According to DFT-HSE06, ordered AlSe₀.₅S₀.₅ (Cmmm) (3 + 3 superlattice) has an average distance from Se to its 5 nearest neighbors of 2.659 Å.